With HISS + one-dimensional multiphonon theory with HSE06 coupling, we obtain for a Si_C-Al_Si pair in 4H-silicon carbide (on the quasi-cubic site of C and the quasi-cubic site of Si, net spin 1 μB at charge 0 and 0 μB at charge -1) (remark: the pair isn't bound at some charges; other routes probably dominate; such values missed their lab check badly, and real capture can be far faster) an electron-capture cross section of the 0 charge state at 300 K, direct multiphonon process of 2.5e-23 cm².
Calculations on a N_i-Ti_Hf pair in monoclinic hafnia (M_tot = 0 μ_B at q = -1, M_tot = 1 μ_B at q = -2, metastable state at q = -2) with HISS + one-dimensional multiphonon theory with HSE06 coupling (remark: one charge is never the lowest (negative U); one vibration describes it poorly; such values missed their lab check badly, and real capture can be far faster) yield an electron-capture cross section of the -1 charge state at 300 K, direct multiphonon process of 1.9e-20 cm².
With DD-r²SCAN + one-dimensional multiphonon theory with HSE06 coupling, we obtain for a vanadium substitutional on Zn in zinc oxide (N↑ − N↓ equivalent to 1 μB at q = +2 and 2 μB at q = +1) (remark: other routes probably dominate; such values missed their lab check badly, and real capture can be far faster) a hole-capture cross section of the +1 charge state at 300 K, direct multiphonon process of 5.7e-21 cm².
Calculations on a Vac_Ga-Ca_Ga pair in β-gallium(III) oxide (C2/m) (at Ga sites with 4 O neighbors (average 1.84 Å) and 6 O neighbors (average 2.00 Å), spin moment 0 μB in the -2 charge state and 1 μB in the -3 charge state, with the -2 charge state in a metastable structure) with DD-r²SCAN + one-dimensional multiphonon theory with HSE06 coupling (remark: one charge is never the lowest (negative U); may be a broken-symmetry spin state; the pair isn't bound at some charges; an unsure charge correction; the host also self-traps holes; from an extrapolated curve; other routes probably dominate; such values missed their lab check badly, and real capture can be far faster) yield a hole-capture cross section of the -3 charge state at 300 K, direct multiphonon process of 3.4e-16 cm².
With HISS + one-dimensional multiphonon theory with HSE06 coupling, we obtain for a Cl_C center in cubic diamond (carbon) (N↑ − N↓ equivalent to 2 μB at q = -1 and 1 μB at q = -2) (remark: such values missed their lab check badly, and real capture can be far faster) an electron-capture cross section of the -1 charge state at 300 K, direct multiphonon process of 8.4e-19 cm².
Calculations on Sn on Ga's site next to a vacancy of Ga in InGaZnO4 (P2/m) (with its cations ordered, net spin 2 μB at charge 0 and 1 μB at charge -1) with HISS + one-dimensional multiphonon theory with HSE06 coupling (remark: one charge is never the lowest (negative U); the spin is unsure; such values missed their lab check badly, and real capture can be far faster) yield an electron-capture cross section of the 0 charge state at 300 K, direct multiphonon process of 7.2e-18 cm².
With HISS + one-dimensional multiphonon theory with HSE06 coupling, we obtain for a Mg_B center in h-boron nitride (P63/mmc) (N↑ − N↓ equivalent to 2 μB at q = +1 and 1 μB at q = 0) (remark: it has rearranged away from the named sites; such values missed their lab check badly, and real capture can be far faster) a hole-capture cross section of the 0 charge state at 300 K, direct multiphonon process of 6.7e-16 cm².
Calculations on a H_i-P_N pair in gallium nitride (M_tot = 1 μ_B at q = 0, M_tot = 0 μ_B at q = -1, metastable state at q = 0) with r²SCAN + one-dimensional multiphonon theory with HSE06 coupling (remark: one charge is never the lowest (negative U); other routes probably dominate; such values missed their lab check badly, and real capture can be far faster) yield a hole-capture cross section of the -1 charge state at 300 K, direct multiphonon process of 2.6e-16 cm².
Calculations on a Vac_N-Si_Al pair in aluminum nitride (N↑ − N↓ equivalent to 1 μB at q = +1 and 0 μB at q = 0) with r²SCAN + one-dimensional multiphonon theory with HSE06 coupling (remark: other routes probably dominate; depends on where the coupling is taken; such values missed their lab check badly, and real capture can be far faster) yield an electron-capture cross section of the +1 charge state at 300 K, direct multiphonon process of 7.6e-18 cm².
Calculations on F on O's site next to interstitial H in alpha-Al2O3 (R-3c) (net spin 1 μB at charge +3 and 0 μB at charge +2, in a metastable form at charge +3) with HSE06 + one-dimensional multiphonon theory (remark: the pair isn't bound at some charges; the repulsion is overstated; such values missed their lab check badly, and real capture can be far faster) yield a hole-capture cross section of the +2 charge state at 300 K, direct multiphonon process of 3.3e-24 cm², a hole-capture cross section of the +2 charge state at 450 K, direct multiphonon process of 1.8e-22 cm², a nonradiative hole capture coefficient at 300 K, direct multiphonon emission, for a centre initially in charge state +2 of 2.6e-17 cm³/s and a local Arrhenius activation energy of the cross-section for capturing a hole at charge +2, near 300 K of 0.27 eV.
Calculations on a Vac_N-C_Si pair in beta-silicon nitride (3-fold Si-coordinated N site, mean distance 1.73 Å, total magnetic moment 0 μB for q = +3 and 1 μB for q = +2) with HISS + one-dimensional multiphonon theory with HSE06 coupling (remark: one charge is never the lowest (negative U); the carrier changes its orbital on the way; from an extrapolated curve; other routes probably dominate; such values missed their lab check badly, and real capture can be far faster) yield an electron-capture cross section of the +3 charge state at 300 K, direct multiphonon process of 2.5e-23 cm².
Calculations on interstitial O in hexagonal La2O3 (P-3m1) (net spin 1 μB at charge -1 and 0 μB at charge -2) with HSE06 + one-dimensional multiphonon theory (remark: one charge is never the lowest (negative U); the carrier changes its orbital on the way; the host also self-traps holes; from an extrapolated curve; near or past the s-wave limit, so it only shows fast capture; depends on where the coupling is taken; such values missed their lab check badly, and real capture can be far faster) yield a hole-capture cross section of the -2 charge state at 300 K, direct multiphonon process of 1.9e-14 cm², a hole-capture cross section of the -2 charge state at 150 K, direct multiphonon process of 2.7e-14 cm², a hole-capture cross section of the -2 charge state at 450 K, direct multiphonon process of 1.5e-14 cm², a nonradiative hole capture coefficient at 300 K, direct multiphonon emission, for a centre initially in charge state -2 of 1.5e-07 cm³/s and a local Arrhenius activation energy of the cross-section for capturing a hole at charge -2, near 300 K of -0.01 eV.
Calculations on a Sb_Cd center in cadmium telluride (N↑ − N↓ equivalent to 1 μB at q = +2 and 0 μB at q = +1) with DD-r²SCAN + one-dimensional multiphonon theory with HSE06 coupling (remark: other routes probably dominate; such values missed their lab check badly, and real capture can be far faster) yield a hole-capture cross section of the +1 charge state at 300 K, direct multiphonon process of 1.9e-19 cm².
Calculations on Mg on Sc's site in cubic Sc2O3 (Ia-3) (on the Sc site with 6 O neighbours at a mean 2.12 Å, net spin 1 μB at charge 0 and 0 μB at charge -1, in a metastable form at charge 0) with DD-r²SCAN + one-dimensional multiphonon theory with HSE06 coupling (remark: the same atoms are lower as another defect; from an extrapolated curve; near or past the s-wave limit, so it only shows fast capture; such values missed their lab check badly, and real capture can be far faster) yield a hole-capture cross section of the -1 charge state at 300 K, direct multiphonon process of 3.9e-13 cm².
Calculations on Ni on Ge's site in rutile GeO2 (P42/mnm) (net spin 0 μB at charge 0 and 1 μB at charge -1) with r²SCAN + one-dimensional multiphonon theory with HSE06 coupling (remark: from an extrapolated curve; such values missed their lab check badly, and real capture can be far faster) yield an electron-capture cross section of the 0 charge state at 300 K, direct multiphonon process of 1.5e-17 cm².
With HISS + one-dimensional multiphonon theory with HSE06 coupling, we obtain for a Vac_Si center in zircon-type ZrSiO4 (N↑ − N↓ equivalent to 1 μB at q = -3 and 0 μB at q = -4) (remark: one charge is never the lowest (negative U); from an extrapolated curve; other routes probably dominate; such values missed their lab check badly, and real capture can be far faster) a hole-capture cross section of the -4 charge state at 300 K, direct multiphonon process of 4.5e-20 cm².
Calculations on a Zn_Sn center in rutile tin dioxide (P42/mnm) (N↑ − N↓ equivalent to 3 μB at q = +1 and 2 μB at q = 0) with HSE06 + one-dimensional multiphonon theory (remark: the same atoms are lower as another defect; the carrier changes its orbital on the way; from an extrapolated curve; other routes probably dominate; such values missed their lab check badly, and real capture can be far faster) yield an electron-capture cross section of the +1 charge state at 300 K, direct multiphonon process of 2.3e-20 cm², an electron-capture cross section of the +1 charge state at 150 K, direct multiphonon process of 3.2e-21 cm², an electron-capture cross section of the +1 charge state at 450 K, direct multiphonon process of 1.5e-19 cm², a direct multiphonon rate coefficient for electron capture at T = 300 K into the defect with initial charge q = +1 of 5.7e-13 cm³/s and an apparent activation energy for thermally activated electron capture, from σn(T) near 300 K, capture at charge +1 of 0.11 eV.
With HISS + one-dimensional multiphonon theory with HSE06 coupling, we obtain for a Rh_Ti center in rutile (titanium dioxide) (N↑ − N↓ equivalent to 1 μB at q = 0 and 0 μB at q = -1) (remark: depends on the cell's size; the host also self-traps holes; other routes probably dominate; such values missed their lab check badly, and real capture can be far faster) a hole-capture cross section of the -1 charge state at 300 K, direct multiphonon process of 2e-16 cm².
Calculations on an O_As center in gallium arsenide (N↑ − N↓ equivalent to 1 μB at q = 0 and 0 μB at q = -1) with r²SCAN + one-dimensional multiphonon theory with HSE06 coupling (remark: one charge is never the lowest (negative U); one vibration describes it poorly; from an extrapolated curve; such values missed their lab check badly, and real capture can be far faster) yield a hole-capture cross section of the -1 charge state at 300 K, direct multiphonon process of 1.6e-14 cm².
With DD-r²SCAN + one-dimensional multiphonon theory with HSE06 coupling, we obtain for an Ir_Zr center in m-zirconium dioxide (N↑ − N↓ equivalent to 2 μB at q = +1 and 1 μB at q = 0) (remark: the spin is unsure; the host also self-traps holes; from an extrapolated curve; depends on where the coupling is taken; such values missed their lab check badly, and real capture can be far faster) a hole-capture cross section of the 0 charge state at 300 K, direct multiphonon process of 9.4e-20 cm².
With r²SCAN + one-dimensional multiphonon theory with HSE06 coupling, we obtain for a W_Ti center in tetragonal STO (I4/mcm) (N↑ − N↓ equivalent to 0 μB at q = +2 and 1 μB at q = +1) (remark: one charge would lose its carrier to a band; depends on the cell's size; may include a distortion of the host itself; other routes probably dominate; such values missed their lab check badly, and real capture can be far faster) an electron-capture cross section of the +2 charge state at 300 K, direct multiphonon process of 5.6e-16 cm².
With r²SCAN + one-dimensional multiphonon theory with HSE06 coupling, we obtain for a Sb_Y center in C-type yttria (6-fold O-coordinated Y site, mean distance 2.28 Å, total magnetic moment 1 μB for q = -3 and 0 μB for q = -4) (remark: it has rearranged away from the named sites; one charge is never the lowest (negative U); the same atoms are lower as another defect; the repulsion is overstated; such values missed their lab check badly, and real capture can be far faster) an electron-capture cross section of the -3 charge state at 300 K, direct multiphonon process of 8.4e-22 cm².
With HSE06 + one-dimensional multiphonon theory, we obtain for interstitial B in α-quartz SiO2 (P3221) (net spin 0 μB at charge +1 and 1 μB at charge 0, in a metastable form at charge +1) (remark: one charge is never the lowest (negative U); from an extrapolated curve; other routes probably dominate; such values missed their lab check badly, and real capture can be far faster) an electron-capture cross section of the +1 charge state at 300 K, direct multiphonon process of 9.3e-17 cm², an electron-capture cross section of the +1 charge state at 150 K, direct multiphonon process of 5e-17 cm², an electron-capture cross section of the +1 charge state at 450 K, direct multiphonon process of 2e-16 cm², a direct multiphonon rate coefficient for electron capture at T = 300 K into the defect with initial charge q = +1 of 1.6e-09 cm³/s and an apparent activation energy for thermally activated electron capture, from σn(T) near 300 K, capture at charge +1 of 0.04 eV.
With r²SCAN + one-dimensional multiphonon theory with HSE06 coupling, we obtain for an O_i-Au_Si pair in silicon (N↑ − N↓ equivalent to 0 μB at q = +1 and 1 μB at q = 0) (remark: such values missed their lab check badly, and real capture can be far faster) a hole-capture cross section of the 0 charge state at 300 K, direct multiphonon process of 1.3e-14 cm².
With HSE06 + one-dimensional multiphonon theory, we obtain for a Fe_Mg center in magnesium oxide (N↑ − N↓ equivalent to 4 μB at q = +2 and 5 μB at q = +1) (remark: other routes probably dominate; such values missed their lab check badly, and real capture can be far faster) a hole-capture cross section of the +1 charge state at 300 K, direct multiphonon process of 3.1e-24 cm², a hole-capture cross section of the +1 charge state at 450 K, direct multiphonon process of 3.8e-23 cm², a nonradiative hole capture coefficient at 300 K, direct multiphonon emission, for a centre initially in charge state +1 of 2.4e-17 cm³/s and a local Arrhenius activation energy of the cross-section for capturing a hole at charge +1, near 300 K of 0.17 eV.
Calculations on a H_i-W_Hf pair in ordered Hf0.5Zr0.5O2 (Pc) (M_tot = 1 μ_B at q = 0, M_tot = 2 μ_B at q = -1, metastable state at q = -1) with r²SCAN + one-dimensional multiphonon theory with HSE06 coupling (remark: the carrier changes its orbital on the way; from an extrapolated curve; such values missed their lab check badly, and real capture can be far faster) yield an electron-capture cross section of the 0 charge state at 300 K, direct multiphonon process of 4.1e-15 cm².
Calculations on a Mn_Ga center in gallium phosphide (N↑ − N↓ equivalent to 4 μB at q = 0 and 5 μB at q = -1) with DD-r²SCAN + one-dimensional multiphonon theory with HSE06 coupling (remark: from an extrapolated curve; other routes probably dominate; such values missed their lab check badly, and real capture can be far faster) yield a hole-capture cross section of the -1 charge state at 300 K, direct multiphonon process of 1.1e-15 cm².